With HSE06@PBE, we obtain for CdZn3S3Se (R3m, #160) (uniaxial [0001] strain of -1%) a computed E_g of 2.54 eV.
With MACE-MPA-0 (machine-learned potential), we obtain for CdHgZnSe3 (P3m1, #156) an elastic modulus C44 of 12.49 GPa, a Poisson's ratio (Voigt–Reuss–Hill average) of 0.348, a longitudinal acoustic velocity (polycrystalline average) of 3.229 km/s, a polycrystalline transverse sound velocity of 1.558 km/s and a θ_D^el of 171.3 K.
Calculations on Y2Sc2InN5 (C2/m, #12) with PBEsol yield a V/N of 12.7 Å^3/atom.
With CHGNet 0.3.0+D3(BJ) (machine-learned potential), we obtain for an isolated sheet of WMo2S6 (ε_biax = +0.8% in plane) an energy relative to the unstrained structure of 1.834 meV atom⁻¹ and an avg. in-plane σ_2D (tension > 0) of 1.263 N/m.
Calculations on TaWS2Se2 (P-6m2, #187) (P = 2 GPa) with PBE+D3(BJ) yield a density of states within about 0.2 eV of the Fermi energy of 0.465 states/eV per atom.
Calculations on C15 TaCo2 (Fd-3m) with PBE yield a largest local magnetic moment (spin contribution) of 0.367 Bohr magnetons.
With PET-OMAD-S (machine-learned potential), we obtain for Ag6ZnAl (P4/mmm) a Voigt–Reuss–Hill shear modulus of 33.43 GPa, an isotropic Young's modulus in the Voigt–Reuss–Hill (VRH) scheme of 91.11 GPa, an elastic modulus C11 of 136.6 GPa, an elastic modulus C12 of 97.26 GPa, an elastic modulus C13 of 97.81 GPa and an elastic modulus C33 of 136.4 GPa.
Calculations on α-stannous oxide (P4/nmm, #129) (optimized starting from the Cmca phase) with rev-vdW-DF2 yield an E_f of -1.45 eV per atom. In experiments on it, the formation enthalpy is -285.8 kJ/mol (romarchite).
Calculations on GaAlPSb (P3m1, #156) (sheared by +1.12% between the [1-100] and [0001] axes) with MACE-MPA-0 (machine-learned potential) yield a lowest zone-center optical phonon frequency (negative if imaginary) of 65.47 cm^-1.
Calculations on ordered Cd0.5Hg0.5S (P3m1, #156) (-3.6% (10-10) biaxial strain) with PBEsol (remark: without LO-TO splitting) yield a maximum zone-center phonon frequency (no LO-TO splitting) of 301 cm^-1.
Calculations on GaBNSb (Pmm2) (at 6 GPa) with revPBE yield a density of states within about 0.2 eV of the Fermi energy of 0.245 states/eV per atom.
Calculations on CsLaAu4O8 (I-4) with PBE+D3 (remark: doubtful) yield a hole conductivity effective mass (directional harmonic mean) of 4.133 m_e.